DFT results

Compound; Functional; Magnitude of the dipole moment [D]; Highest occupied molecular orbital eigenvalue, ε_HOMO [eV]; Computed H-L gap [eV]; ZPVE [kJ mol⁻¹]; Standard molar entropy at 298 K [J/(mol K)]; Strongest infrared absorption peak, harmonic wavenumber [cm^-1]
gaseous CoCl2(NH3); PBE0-D3(BJ); 5.87; -7.62; 4.98; 107.3; 371; 1223